DFT results

We ran bond-order (force field) on the (101̄0) face of Cd₆Se₅Te in P31m (19.6 Å slab) and found that its surface energy γ is 0.72 J m-2.

When In₂GaSe₃ in C2/m is calculated with rVV10, the computed max. energy gap near EF is 0.690 eV and the computed highest occupied to lowest unoccupied eigenvalue gap is 0.690 eV.

We ran r²SCAN+D3(BJ) on the (010) surface of Ca2RhGeSn in C2/m (4.4 Å film) and found that its average DOS within approximately ±0.2 eV of the Fermi level is 0.750 states/eV per atom.

We ran GGA-PBEsol on Cs₂Sn₂O₃ in R3̄m and found that its elastic stiffness coefficient c13 is 3.73 GPa, its elastic stiffness coefficient c33 is 32.92 GPa, its elastic stiffness coefficient c44 is 10.13 GPa and its VRH Poisson's ratio is 0.204.

We ran HSE06@PBE on Tl₃AsSe₂S in Cm and found that its computed energy gap is 1.17 eV.

We ran r²SCAN on substitutional F on the Cl site (FCl) in La₃Ga₄Cl in I4/mcm (1-in-4 replacement) and found that its substitution energy E_sub is -1.52 eV.

We ran GGA-PBEsol on the (110) surface of DyTl in Pm-3m (8.0 Å film) and found that its surface energy γ is 0.67 J m-2.

We ran mTASK on the (110) face of pyrite-type ZnO₂ (8.6 Å slab) and found that its E_vac − E_VBM is 5.12 eV.

When ScTl5S4 in C2/m is calculated with HSE, the computed minimum direct band gap is 2.027 eV and the hole effective mass (harmonic mean over directions) is 0.454 m₀.

When the (100) face of BaZn₂AlSn in I4mm (6.9 Å slab) is calculated with GGA-PBEsol, the electron work function is 3.64 eV.

We ran GGA-PBEsol on Hf₂BN in Cmcm and found that its ΔEf is -1.35 eV/atom.

We ran r²SCAN+rVV10 on substitutional Ti on the Bi site (TiBi) in Bi₂Se₃ in R3̄c (1-in-12 replacement) and found that its total spin moment per cell is 1 μB and its maximum spin magnetic moment on a single atom is 0.873 μB.

When substitutional Au on the Pt site (AuPt) (12-fold site) in Ti₅Pt₃ in P4̄m2 (1-in-12 replacement) is calculated with GGA-PBEsol, the average DOS within approximately ±0.4 eV of the Fermi level is 0.915 states/eV per atom.

We ran r²SCAN on TlHgInBr5Cl in P1 and found that its θD from elastic constants is 91.10 K.

When a neutral La vacancy in La2Pd4InSi3 in P-4m2 (30-atom cell, from the pure elements) is calculated with HSE (remark: doubtful: it includes the strain energy of another functional's geometry), the E_f is 4.54 eV.

When substitutional C on the N site (CN) (next to 2 Ge and 2 Si) in SnGe₂Si₃N₈ in Imm2 (1-in-16 replacement) is calculated with GGA-PBEsol (remark: doubtful), the total spin moment per cell is 0.500 μB and the maximum spin magnetic moment on a single atom is 0.144 μB.

When the (110) surface of AgCu5Zn4 in P4/mmm (6.2 Å film) is calculated with r²SCAN (remark: doubtful: the cells may differ in a second way, such as a distortion that only some of them made, so their differences needn't come from the stated change), the average DOS within approximately ±0.2 eV of the Fermi level is 0.305 states/eV per atom.

When neutral antisite Ca on the Fe sublattice (CaFe) in Ba₃CaFe₂O₉ in P3̄m1 (30-atom supercell) is calculated with r²SCAN-L (remark: doubtful: the moment doesn't fit the electron count, so bands are partly filled on this k-mesh), the computed highest occupied to lowest unoccupied eigenvalue gap is 0.000 eV.

We ran r²SCAN+SOC on PtPd₈As₂ in C2/m and found that its average DOS within approximately ±0.4 eV of the Fermi level is 0.627 states/eV per atom.

When ordered Sn₀.₅Si₀.₅O₂ in P6₃ is calculated with WC (remark: doubtful: it includes the strain energy of another functional's geometry), the SiO₂–SnO₂ mixing energy (P6322 endmembers as reference) is 11.24 meV atom⁻¹.

When a neutral Ge vacancy in Si3C2Ge in P-4m2 (48-atom cell, from the pure elements) is calculated with r²SCAN+D3(BJ)+SOC (remark: doubtful: it includes the strain energy of another functional's geometry), the E_f is -1.17 eV.

We ran r²SCAN on the (010) face of LaN₂ in C2/c (4.1 Å slab) and found that its average DOS within approximately ±0.2 eV of the Fermi level is 0.836 states/eV per atom.

When substitutional Au on the Pt site (Au(Pt)) (site 3 of 5) in VPt₁₂Pd₃ in P4/mmm (x_Au = 4.17%) is calculated with GGA-PBEsol, the average DOS within approximately ±0.4 eV of the Fermi level is 1.346 states/eV per atom.

When the (112̄0) face of SrMgPd₂ in R3̄m (6.8 Å slab) is calculated with GGA-PBEsol, the surface energy γ is 0.99 J m-2.

When substitutional P on the N site (PN) (next to 6 Ta) in Ta₂NbCN₂ in P3m1 (1-in-8 replacement) is calculated with MS-PBEl, the substitution energy E_sub is 2.43 eV.

We ran HSE on a (10-10) film of Ti4Nb3Pt2 (about 8 Å thick (on the ordered crystal's own axes), with Ni for the outermost Pt) and found that its computed energy gap is 0.00 eV.

We ran r²SCAN on substitutional P on the C site (PC) (site 2 of 6) in HfNb₇C₆Si₂ in P3m1 (x_P = 16.7%) and found that its lattice constant a is 3.238 angstrom, its unit-cell edge length c is 23.61 angstrom, its mean dopant–neighbour distance over the 6 closest atoms is 2.604 angstrom and its per-atom volume change ΔV/V0 is 5.168 %.

When substitutional Se on the I site (SeI) (site 1 of 2) in S₄O₁₅I₂ in P1 (x_Se = 16.7%) is calculated with DFT-LDA (remark: doubtful: differences from other cells or methods may come from unequal k-meshes, smearings or other settings), the maximum spin magnetic moment on a single atom is 0.631 μB.

We ran r²SCAN on a neutral missing C atom (VC) (site 2 of 3) in Ta₅Ti₃C₈ in C2/m (32-atom cell, chemical potentials of the pure elements) and found that its E_f is 0.95 eV.

When the (100) face of Cd₂SnSiP₄ in I4̄ (5.8 Å slab) is calculated with DFT-LDA, the electron affinity (EA) is 4.11 eV.

We ran HSE on a neutral missing O atom (VO) in a sheet of CaOCl (24-atom cell, chemical potentials of the pure elements) and found that its E_f is 0.71 eV.

When NbMoSiGe₃ in Amm2 is calculated with revTPSS, the reflectance at 589 nm is 55.87 %, the refractive index at a wavelength of 589 nm is 4.804, the imaginary refractive index (589 nm) is 3.139, the refractive index at a wavelength of 193 nm is 1.890 and the imaginary refractive index (193 nm) is 3.859.